DFT results

dipotassium ditelluride (KTe) (#194) / DFT (r2SCAN) / D_calc 3.32 g/cm3 / E_compound − E_competing phases 24 meV atom⁻¹ / E_coh 2.56 eV/atom / electronic density of states at the Fermi level N(EF) 0.70 per eV per atom